PtNO2F6 in Cmmm, orthorhombic, at 6 GPa / r²SCAN+D3(BJ) (remark: without LO-TO splitting) / highest optical phonon frequency at Γ 2459 1/cm